DFT results

Sn2CGe (P63mc) by PET-OMat-S (machine-learned potential) → bulk modulus 62 GPa
WMoGeSi3 (Amm2) by PET-MAD-S 1.6 (machine-learned potential) → bulk modulus 191 GPa
PtPdGeSi (Pmn21) by MACE-MPA-0 (machine-learned potential) → bulk modulus 143 GPa
PtPdSi2 (Pm) by PET-OMat-S (machine-learned potential) → bulk modulus 157 GPa
Pd3PtAl3Ge (R3) by MACE-MPA-0 (machine-learned potential) → bulk modulus 140 GPa
ZrSeS2 (#6) by PET-OMAD-S+D3(BJ) (machine-learned potential) → bulk modulus 47 GPa
ScInO3 (#161) by DFT-PBEsol → bulk modulus 176 GPa
ordered Cd0.2Mg0.6Zn0.2O (#8) by SevenNet-0 (machine-learned potential) → bulk modulus 111 GPa
SrPd2PAs (#99) by PET-OMat-S (machine-learned potential) → bulk modulus 80 GPa
ordered HfSn0.5Ge0.5O4 (#71) by DFT-r2SCAN → bulk modulus 223 GPa
ordered AlP0.25As0.75 (#121) by DFT-PBEsol → bulk modulus 76 GPa
Sn3GeTe4 (Pm-3m) by DFT-PBEsol → bulk modulus 49 GPa
Ga2AlAsSb2 (#36) by PET-OMat-S+D3(BJ) (machine-learned potential) → bulk modulus 55 GPa
CoNiGeSi (#26) by MACE-MPA-0 (machine-learned potential) → bulk modulus 165 GPa
Sr4H3F5 (P-43m) by PET-MAD-S 1.6 (machine-learned potential) → bulk modulus 59 GPa
Nb5SbO6 (#139) by DFT-PBEsol → bulk modulus 207 GPa
Si3C5 (#215) by GFN1-xTB (tight binding) → bulk modulus 252 GPa
CdPSe3 (R-3) by optB88-vdW → bulk modulus 33 GPa
W2MoSi6 (C222) by DFT (LDA) → bulk modulus 236 GPa
Os2CrFeSb6As2 (#8) by PET-OMat-S (machine-learned potential) → bulk modulus 108 GPa
ordered In0.25Ga0.75Se (#6) by PET-OMat-S+D3(BJ) (machine-learned potential) → bulk modulus 31 GPa
Li2AgCd (#216) by DFT-PBEsol → bulk modulus 49 GPa
SiGeO4 (C2221) by PBE+D3(BJ) → bulk modulus 18 GPa
Zn6Se3TeS2 (#3) by MACE-MPA-0 (machine-learned potential) → bulk modulus 61 GPa